DFT results

Within transition-state theory on optB88-vdW//r2SCAN+rVV10, the reaction Mo(cht)(CO)3 → Mo(cht)(CO)2* + CO (Mo(cht)(CO)3 = tricarbonyl(cycloheptatriene)molybdenum) on amorphous SiO2 with 4.1 OH per nm² (1.45 nm² cell, gas at 10 Pa) (remark: r2SCAN+rVV10 missed its lab check on sticking probabilities; one patch of a glass that a learned potential made; the slab has a lower form) is found to have a log10(net TOF / s⁻¹) at 150 °C, without competing reactions of -7.3, a log10(net TOF / s⁻¹) at 250 °C, without competing reactions of -5.8, a log10(net TOF / s⁻¹) at 350 °C, without competing reactions of -5.0 and a log10(net TOF / s⁻¹) at 450 °C, without competing reactions of -4.5.

The reaction Ru(dmpd)2 → C14H21Ru* + H* (by C-H scission; Ru(dmpd)2 = bis(2,4-dimethylpentadienyl)ruthenium) at a full inhibitor layer of acetylacetone (enol) (bound by Hacac → C5H7O2* + ½ H2; 2.5 per nm²), less one molecule per cell, on bare Ru(0001) (1.57 nm² cell, gas at 10 Pa) was studied in transition-state theory on rev-vdW-DF2//r2SCAN+rVV10 (remark: not checked against measurements; assumes that the H is carried off; with estimated vibrations), where its log10(net TOF / s⁻¹) at 150 °C, without competing reactions equals 0.8, its log10(net TOF / s⁻¹) at 250 °C, without competing reactions equals 0.1 and its log10(net TOF / s⁻¹) at 350 °C, without competing reactions equals -0.3.

The reaction MoO2Cl2 → MoO2Cl* + Cl* at a full inhibitor layer of 3-hexyne (bound by hexyne → C6H9* + ½ H2; 3.4 per nm²) on clean tungsten (110) surface (1.48 nm² cell, gas at 10 Pa) was studied in transition-state theory on r2SCAN+rVV10 (remark: not checked against measurements; from a constrained structure, not a true saddle; the product can fall back, so it assumes a further step that takes 1 s; the top may be a constrained point on the way into the layer; with estimated vibrations), where its log10(net TOF / s⁻¹) at 250 °C, without competing reactions equals -0.6, its log10(net TOF / s⁻¹) at 400 °C, without competing reactions equals -0.8 and its log10(net TOF / s⁻¹) at 550 °C, without competing reactions equals -3.0.

Within transition-state theory on ωB97M-V//r2SCAN+rVV10, the reaction N-H* + Hf(NMe2)4 → N-Hf(NMe2)3* + HNMe2 (Hf(NMe2)4 = tetrakis(dimethylamido)hafnium) at a full inhibitor layer of CF3COOH (bound by CF3COOH + NH2* → C2O2F3* + NH3; 3.4 per nm²) on a-Si3N4 with 4.3 NH2/nm² and 4.3 NH/nm² (1.16 nm² cell, gas at 10 Pa) (remark: not checked against measurements; its edge-sharing tetrahedra may be unusually reactive; one patch of a glass that a learned potential made; the slab has a lower form; with estimated vibrations) is found to have a log10(net TOF / s⁻¹) at 150 °C, without competing reactions of -14.0, a log10(net TOF / s⁻¹) at 250 °C, without competing reactions of -12.5 and a log10(net TOF / s⁻¹) at 350 °C, without competing reactions of -11.4.

Within transition-state theory on r2SCAN+rVV10, the reaction O-H* + Hf(MeCp)2Me2 → O-Hf(MeCp)2Me* + CH4 (Hf(MeCp)2Me2 = dimethylbis(methylcyclopentadienyl)hafnium) at a full inhibitor layer of butanethiol (bound by BuSH + OH* → C4H9S* + H2O; 3.3 per nm²), less one molecule per cell, on amorphous HfO2 with 6.7 OH per nm² (1.19 nm² cell, gas at 10 Pa) (remark: not checked against measurements; one patch of a glass that a learned potential made; with estimated vibrations) is found to have a log10(net TOF / s⁻¹) at 150 °C, without competing reactions of 2.5, a log10(net TOF / s⁻¹) at 250 °C, without competing reactions of 1.5 and a log10(net TOF / s⁻¹) at 350 °C, without competing reactions of 0.8.